DFT results

At the HSE06 on r²SCAN geometries level, a Zn atom (bonded to 4 O; 3.62 Å from the defect) at interstitial H (charge -1; as a hydroxyl; nearest metals Ga at 2.3 Å, In at 2.8 Å, In at 2.9 Å, In at 3.2 Å and In at 3.3 Å) in amorphous InGaZnO4 (remark: such values missed their lab check; a learned potential made the glass; it may ionize in a larger cell; metals trap two of the electrons, and in HSE06 such forms are almost never as stable as charge +1) shows a ⁶⁷Zn quadrupolar coupling constant C_Q of 28.0 MHz.